Simulation summary

Q: What does r²SCAN give for Ti2CTe (R3m)?
A: The EFG Vzz (C) is 0.19 ×10²¹ V/m², the η of the EFG at C is 0.00, the EFG Vzz (Te) is 3.15 ×10²¹ V/m² and the η of the EFG at Te is 0.00.